Relaxed structures from a DFT study of Co on C's site at the 30° Shockley partial in C (Fd-3m)

They can include metastable forms and reference structures, such as a clean host or a free molecule. Learned potentials proposed many of the starting structures, and made any amorphous part.

The defect in the dipole's cell (C575Co, charge -2, net moment 1 μB), relaxed in r2SCAN:
576
Lattice="13.4648 -12.3769 0.6472 12.7765 12.3769 -0.4994 0 0 10.0687" pbc="T T T"
C 7.862 4.348 -0.154
C 7.862 5.905 -0.17
C 10.814 3.85 -0.055
C 16.62 4.384 -0.079
C 16.61 5.914 -0.087
C 9.334 6.426 -0.1
C 18.055 6.432 -0.129
C 9.349 7.98 -0.081
C 9.402 1.78 -0.024
C 13.774 1.8 0.007
C 10.848 2.309 -0.018
C 15.21 2.322 -0.017
C 15.18 3.861 -0.047
C 12.268 4.367 -0.043
C 12.258 5.908 -0.049
C 13.713 6.421 -0.046
C 13.723 7.961 -0.028
C 10.831 8.485 -0.026
C 15.173 8.471 -0.039
C 10.899 10.031 0.041
C 15.198 10.01 -0.001
C 8.116 -0.294 0.132
C 9.507 0.236 0.074
C 12.353 10.544 0.056
C 8.141 -1.855 0.204
C 6.736 -3.942 0.311
C 6.735 -2.456 0.303
C 19.853 -2.247 0.338
C 5.281 -4.43 0.374
C 19.86 -3.828 0.364
C 3.854 -1.86 0.471
C 21.404 -1.766 0.624
C 3.887 -0.282 0.563
C 2.507 0.25 0.628
C 2.63 1.815 0.745
C 25.888 -0.262 0.776
C 24.47 0.27 0.813
C 4.13 2.317 0.805
C 21.517 -0.213 0.88
C 4.162 3.864 0.863
C 21.67 2.393 0.997
C 21.682 3.913 1.011
C 5.645 4.358 0.977
C 7.124 6.444 1.045
C 20.231 1.905 1.113
C 8.609 3.837 1.142
C 18.787 4.413 1.108
C 18.782 5.931 1.105
C 6.027 -0.438 1.202
C 7.183 1.743 1.155
C 15.946 1.813 1.241
C 8.64 2.291 1.188
C 17.374 2.347 1.195
C 13.003 3.854 1.224
C 17.349 3.882 1.167
C 10.072 4.363 1.182
C 14.449 4.371 1.213
C 10.064 5.911 1.175
C 14.439 5.908 1.206
C 11.53 6.423 1.207
C 15.886 6.424 1.185
C 11.544 7.967 1.229
C 15.892 7.955 1.197
C 13.008 8.479 1.245
C 14.573 -0.255 1.324
C 18.891 -0.204 1.302
C 11.655 0.251 1.329
C 16.005 0.268 1.294
C 11.592 1.794 1.264
C 13.035 2.313 1.254
C 13.051 10.023 1.293
C 14.502 10.537 1.29
C 11.754 -10.539 1.392
C 13.209 -10.026 1.391
C 13.241 -8.484 1.431
C 14.703 -7.974 1.446
C 11.787 -4.376 1.448
C 13.232 -3.859 1.435
C 13.195 -2.318 1.4
C 10.284 -1.817 1.414
C 14.636 -1.8 1.388
C 10.225 -0.274 1.357
C 7.347 0.201 1.351
C 10.351 -7.958 1.472
C 10.354 -6.427 1.48
C 14.713 -6.429 1.462
C 11.8 -5.913 1.459
C 16.177 -5.918 1.491
C 16.168 -4.369 1.477
C 8.885 -3.883 1.494
C 17.632 -3.847 1.514
C 8.86 -2.346 1.462
C 17.597 -2.298 1.46
C 19.064 -1.753 1.495
C 20.217 0.432 1.46
C 19.119 -6.451 1.617
C 7.456 -5.936 1.559
C 7.45 -4.417 1.555
C 6.01 -1.91 1.551
C 20.596 -4.362 1.682
C 4.559 -3.917 1.658
C 4.575 -2.394 1.674
C 22.082 -3.868 1.81
C 4.739 0.213 1.796
C 22.118 -2.319 1.88
C 23.626 -1.82 1.942
C 1.788 -0.271 1.871
C 0.37 0.259 1.909
C 23.744 -0.254 2.053
C 22.358 0.277 2.114
C 4.865 1.765 2.06
C 22.39 1.856 2.203
C 6.386 2.246 2.303
C 6.385 3.822 2.286
C 20.958 4.425 2.292
C 7.856 5.919 2.343
C 19.503 2.451 2.359
C 19.502 3.937 2.352
C 7.859 4.352 2.358
C 16.621 4.387 2.437
C 16.611 5.916 2.429
C 9.328 6.431 2.415
C 18.057 6.432 2.388
C 9.338 7.986 2.439
C 18.119 0.292 2.517
C 9.394 1.777 2.495
C 13.775 1.801 2.522
C 18.092 1.854 2.45
C 10.845 2.306 2.5
C 15.21 2.323 2.498
C 10.812 3.849 2.462
C 15.181 3.862 2.469
C 12.267 4.366 2.474
C 12.258 5.908 2.468
C 13.714 6.422 2.471
C 13.725 7.962 2.488
C 10.817 8.487 2.489
C 15.179 8.473 2.477
C 10.855 10.033 2.546
C 15.214 10.015 2.514
C 13.915 -10.55 2.636
C 12.452 -1.806 2.646
C 12.4 -0.261 2.594
C 16.724 -0.24 2.575
C 9.468 0.237 2.605
C 13.831 0.258 2.572
C 12.331 10.546 2.566
C 11.049 -10.014 2.677
C 15.387 -10.035 2.658
C 11.07 -8.475 2.711
C 15.424 -8.492 2.706
C 12.521 -7.966 2.7
C 12.527 -6.427 2.713
C 13.981 -5.914 2.715
C 9.616 -4.388 2.74
C 13.968 -4.373 2.703
C 11.054 -3.866 2.706
C 15.421 -3.857 2.712
C 11.02 -2.326 2.672
C 15.379 -2.314 2.667
C 8.118 -1.837 2.727
C 16.828 -1.788 2.67
C 8.024 -0.303 2.66
C 16.899 -7.988 2.754
C 8.183 -6.437 2.794
C 16.911 -6.435 2.77
C 9.627 -5.918 2.751
C 18.383 -5.923 2.837
C 18.379 -4.359 2.817
C 6.717 -3.9 2.833
C 6.702 -2.355 2.824
C 5.279 -4.42 2.893
C 19.856 -3.83 2.888
C 19.851 -2.259 2.856
C 3.89 -1.86 2.986
C 21.396 -1.78 3.129
C 3.992 -0.302 3.067
C 2.554 0.246 3.127
C 20.266 0.429 3.172
C 25.871 -0.262 3.3
C 21.579 -0.225 3.332
C 24.449 0.266 3.339
C 2.641 1.81 3.256
C 4.135 2.309 3.317
C 4.164 3.86 3.377
C 20.253 1.901 3.537
C 21.676 2.394 3.495
C 21.685 3.914 3.522
C 5.644 4.357 3.492
C 18.786 4.414 3.634
C 18.782 5.932 3.63
C 7.12 6.444 3.564
C 18.955 -0.197 3.746
C 7.16 1.735 3.681
C 8.633 2.285 3.705
C 17.368 2.354 3.712
C 8.605 3.833 3.656
C 13.003 3.854 3.74
C 17.346 3.885 3.685
C 10.07 4.361 3.697
C 14.449 4.371 3.73
C 10.063 5.91 3.69
C 14.438 5.908 3.723
C 11.528 6.423 3.721
C 15.885 6.422 3.703
C 11.541 7.967 3.743
C 15.89 7.952 3.716
C 14.564 -0.254 3.844
C 11.659 0.251 3.838
C 15.991 0.271 3.817
C 11.593 1.794 3.779
C 15.941 1.816 3.76
C 13.035 2.313 3.771
C 13.006 8.479 3.757
C 13.046 10.022 3.799
C 14.502 10.537 3.797
C 11.746 -10.542 3.912
C 13.204 -10.027 3.91
C 13.238 -8.485 3.949
C 13.187 -2.318 3.912
C 10.287 -1.817 3.926
C 14.62 -1.801 3.9
C 10.232 -0.272 3.865
C 7.27 0.2 3.935
C 10.351 -7.958 3.988
C 14.701 -7.974 3.964
C 10.354 -6.427 3.997
C 14.711 -6.429 3.98
C 11.799 -5.913 3.976
C 16.175 -5.917 4.009
C 11.786 -4.376 3.965
C 16.164 -4.368 3.994
C 8.886 -3.884 4.006
C 13.229 -3.86 3.952
C 17.628 -3.844 4.031
C 8.862 -2.346 3.974
C 17.585 -2.29 3.969
C 19.067 -1.737 3.98
C 19.117 -6.452 4.135
C 7.456 -5.936 4.069
C 7.451 -4.418 4.063
C 20.586 -4.361 4.211
C 4.555 -3.92 4.181
C 4.566 -2.401 4.21
C 5.985 -1.907 4.162
C 22.07 -3.866 4.338
C 22.093 -2.317 4.413
C 1.798 -0.272 4.374
C 4.66 0.218 4.379
C 0.378 0.258 4.412
C 23.6 -1.817 4.465
C 5.971 -0.435 4.525
C 23.69 -0.251 4.587
C 22.247 0.293 4.647
C 4.843 1.773 4.588
C 22.351 1.852 4.722
C 6.378 2.257 4.823
C 6.382 3.823 4.803
C 20.96 4.415 4.808
C 19.532 2.35 4.872
C 19.52 3.894 4.864
C 7.861 4.347 4.87
C 7.86 5.902 4.856
C 16.61 5.914 4.947
C 9.33 6.426 4.93
C 18.055 6.432 4.905
C 18.187 0.334 5.009
C 9.402 1.78 5.009
C 13.772 1.801 5.04
C 18.104 1.848 4.951
C 10.848 2.309 5.016
C 15.208 2.323 5.016
C 10.813 3.851 4.978
C 15.179 3.862 4.987
C 12.267 4.367 4.99
C 16.619 4.385 4.955
C 12.257 5.909 4.984
C 13.712 6.421 4.987
C 9.342 7.981 4.959
C 13.722 7.961 5.005
C 10.822 8.486 5.002
C 15.172 8.47 4.994
C 15.197 10.01 5.031
C 13.918 -10.551 5.148
C 12.394 -0.261 5.113
C 16.745 -0.235 5.071
C 9.507 0.236 5.108
C 13.825 0.258 5.091
C 10.873 10.031 5.053
C 12.34 10.544 5.072
C 11.034 -10.021 5.196
C 15.389 -10.038 5.172
C 11.064 -8.479 5.228
C 15.425 -8.494 5.221
C 12.517 -7.969 5.217
C 12.526 -6.428 5.23
C 13.979 -5.916 5.232
C 13.966 -4.374 5.22
C 11.053 -3.865 5.224
C 15.416 -3.856 5.227
C 11.019 -2.325 5.191
C 15.358 -2.309 5.167
C 8.142 -1.855 5.239
C 12.452 -1.805 5.165
C 16.782 -1.787 5.164
C 8.116 -0.294 5.167
C 16.899 -7.991 5.27
C 8.181 -6.437 5.311
C 16.91 -6.438 5.287
C 9.626 -5.919 5.269
C 9.614 -4.387 5.258
C 18.372 -4.36 5.338
C 6.737 -3.942 5.346
C 6.736 -2.456 5.338
C 18.379 -5.926 5.355
C 5.281 -4.43 5.409
C 19.836 -3.829 5.415
C 19.781 -2.241 5.37
C 3.854 -1.861 5.505
C 3.886 -0.282 5.597
C 21.355 -1.76 5.69
C 2.506 0.25 5.661
C 25.882 -0.264 5.803
C 24.463 0.267 5.843
C 2.629 1.814 5.778
C 4.129 2.315 5.839
C 21.497 -0.223 5.927
C 4.16 3.86 5.897
C 21.663 2.387 6.029
C 21.68 3.91 6.043
C 5.642 4.355 6.009
C 20.225 1.898 6.148
C 18.787 4.411 6.143
C 18.782 5.93 6.14
C 7.132 6.421 6.067
C 6.027 -0.438 6.237
C 7.183 1.743 6.189
C 8.639 2.292 6.221
C 17.372 2.346 6.228
C 8.609 3.838 6.174
C 17.349 3.88 6.201
C 10.072 4.363 6.215
C 14.449 4.371 6.247
C 10.064 5.911 6.208
C 14.438 5.908 6.24
C 11.529 6.424 6.239
C 15.886 6.422 6.22
C 15.891 7.954 6.231
C 18.837 -0.181 6.29
C 15.999 0.271 6.328
C 11.592 1.794 6.299
C 15.944 1.814 6.275
C 13.035 2.313 6.289
C 13.003 3.854 6.258
C 11.543 7.969 6.261
C 13.006 8.479 6.275
C 13.044 10.023 6.319
C 14.498 10.536 6.318
C 11.75 -10.542 6.423
C 13.206 -10.028 6.424
C 13.193 -2.317 6.435
C 17.524 -2.282 6.444
C 10.286 -1.816 6.449
C 14.631 -1.798 6.42
C 18.856 -1.68 6.371
C 10.226 -0.273 6.392
C 14.57 -0.254 6.357
C 7.347 0.202 6.385
C 11.656 0.251 6.364
C 13.239 -8.485 6.465
C 10.349 -7.96 6.506
C 14.7 -7.976 6.48
C 10.353 -6.428 6.514
C 14.711 -6.431 6.496
C 11.8 -5.914 6.493
C 16.173 -5.921 6.526
C 11.787 -4.376 6.482
C 16.166 -4.37 6.512
C 8.886 -3.883 6.529
C 13.232 -3.859 6.47
C 17.623 -3.842 6.547
C 8.86 -2.346 6.497
C 20.198 0.412 6.506
C 7.456 -5.937 6.594
C 7.451 -4.418 6.59
C 6.01 -1.91 6.585
C 19.117 -6.459 6.651
C 20.594 -4.398 6.734
C 4.559 -3.917 6.693
C 4.575 -2.394 6.708
C 4.739 0.212 6.83
C 22.087 -3.875 6.858
C 1.786 -0.272 6.902
C 0.368 0.258 6.94
C 22.151 -2.322 6.955
C 23.642 -1.821 6.961
C 23.747 -0.253 7.083
C 4.865 1.764 7.094
C 22.366 0.291 7.152
C 22.391 1.858 7.233
C 6.386 2.246 7.338
C 6.386 3.821 7.321
C 20.958 4.423 7.326
C 19.503 2.445 7.396
C 19.502 3.933 7.387
C 7.862 4.35 7.393
C 7.861 5.91 7.379
C 18.058 6.431 7.423
C 18.113 0.296 7.549
C 9.394 1.779 7.53
C 18.09 1.85 7.488
C 10.845 2.307 7.535
C 15.212 2.322 7.534
C 10.812 3.85 7.496
C 15.181 3.861 7.505
C 12.267 4.367 7.508
C 16.622 4.383 7.473
C 12.258 5.909 7.502
C 16.612 5.914 7.465
C 9.333 6.428 7.451
C 13.713 6.422 7.505
C 9.348 7.981 7.477
C 13.725 7.963 7.522
C 10.825 8.487 7.524
C 15.178 8.473 7.51
C 15.21 10.015 7.546
C 12.402 -0.261 7.63
C 16.72 -0.239 7.61
C 9.468 0.238 7.639
C 13.834 0.257 7.609
C 13.776 1.801 7.558
C 10.876 10.032 7.583
C 12.338 10.544 7.598
C 13.913 -10.552 7.669
C 11.049 -10.012 7.71
C 15.384 -10.038 7.691
C 11.071 -8.475 7.744
C 15.421 -8.497 7.74
C 12.521 -7.966 7.734
C 12.528 -6.426 7.747
C 13.982 -5.914 7.75
C 13.97 -4.372 7.739
C 11.056 -3.866 7.741
C 15.424 -3.856 7.748
C 11.023 -2.326 7.709
C 15.38 -2.311 7.706
Co 20.015 -2.118 7.672
C 12.457 -1.805 7.683
C 16.819 -1.784 7.7
C 8.024 -0.302 7.695
C 16.893 -7.995 7.788
C 8.183 -6.438 7.828
C 16.906 -6.449 7.804
C 9.627 -5.919 7.786
C 9.617 -4.388 7.775
C 8.119 -1.836 7.761
C 18.368 -5.94 7.87
C 5.278 -4.421 7.927
C 18.394 -4.381 7.855
C 19.863 -3.959 7.94
C 6.717 -3.9 7.867
C 6.702 -2.355 7.858
C 3.888 -1.86 8.019
C 3.991 -0.302 8.101
C 2.553 0.245 8.161
C 20.277 0.405 8.204
C 21.643 -1.718 8.285
C 25.875 -0.263 8.334
C 2.64 1.809 8.29
C 21.641 -0.203 8.392
C 24.456 0.267 8.374
C 4.134 2.308 8.352
C 4.163 3.858 8.412
C 21.678 2.396 8.53
C 5.645 4.355 8.528
C 20.256 1.895 8.572
C 21.686 3.915 8.556
C 7.134 6.429 8.613
C 7.161 1.736 8.716
C 8.633 2.287 8.741
C 8.605 3.835 8.694
C 17.349 3.879 8.725
C 10.071 4.361 8.734
C 18.787 4.411 8.67
C 10.065 5.909 8.726
C 18.782 5.93 8.664
C 15.885 6.422 8.737
C 15.889 7.952 8.75
C 18.96 -0.214 8.79
C 11.594 1.794 8.814
C 15.945 1.812 8.799
C 13.036 2.313 8.806
C 17.372 2.344 8.753
C 13.003 3.854 8.775
C 14.449 4.371 8.764
C 14.438 5.908 8.758
C 11.53 6.422 8.757
C 11.546 7.967 8.779
C 13.009 8.478 8.793
C 13.049 10.022 8.838
C 14.503 10.536 8.833
C 11.748 -10.541 8.946
C 13.205 -10.027 8.944
C 14.635 -1.8 8.943
C 10.233 -0.272 8.9
C 14.571 -0.255 8.884
C 11.66 0.251 8.873
C 15.999 0.267 8.856
C 13.239 -8.484 8.983
C 10.352 -7.957 9.022
C 14.701 -7.974 8.998
C 10.355 -6.426 9.031
C 14.713 -6.429 9.014
C 11.801 -5.912 9.011
C 16.177 -5.919 9.043
C 11.788 -4.375 9
C 16.174 -4.367 9.029
C 8.887 -3.884 9.04
C 13.233 -3.859 8.988
C 8.862 -2.346 9.008
C 13.196 -2.318 8.954
C 17.61 -2.289 9.01
C 10.288 -1.817 8.961
C 7.27 0.2 8.97
C 7.456 -5.937 9.103
C 7.451 -4.418 9.097
C 17.643 -3.845 9.062
C 19.051 -1.718 9.073
C 19.12 -6.458 9.17
C 20.596 -4.386 9.232
C 4.554 -3.92 9.215
C 4.564 -2.401 9.244
C 5.984 -1.907 9.196
C 22.094 -3.866 9.371
C 1.799 -0.272 9.41
C 4.659 0.218 9.414
C 0.38 0.258 9.448
C 22.206 -2.303 9.478
C 23.664 -1.821 9.538
C 5.97 -0.435 9.559
C 23.712 -0.247 9.632
C 4.843 1.773 9.623
C 22.276 0.323 9.686
C 22.365 1.866 9.762
C 6.383 3.823 9.84
C 20.961 4.415 9.843
C 6.378 2.257 9.859
C 19.537 2.349 9.907
C 19.522 3.893 9.9
C 18.114 1.837 10.004
C 12.396 -0.262 10.148
C 16.765 -0.242 10.117
C 13.828 0.256 10.127
C 18.206 0.309 10.064
C 13.918 -10.55 10.183
C 11.04 -10.013 10.232
C 15.389 -10.037 10.206
C 11.02 -2.326 10.226
C 15.386 -2.311 10.224
C 12.454 -1.806 10.201
C 16.834 -1.789 10.22
C 11.068 -8.475 10.263
C 15.426 -8.493 10.255
C 12.52 -7.966 10.252
C 16.9 -7.99 10.304
C 8.181 -6.437 10.345
C 12.528 -6.426 10.265
C 16.913 -6.436 10.321
C 9.626 -5.919 10.303
C 13.982 -5.914 10.267
C 9.614 -4.387 10.292
C 13.971 -4.372 10.255
C 11.054 -3.865 10.259
C 15.426 -3.856 10.264
C 18.385 -5.924 10.387
C 18.384 -4.357 10.365
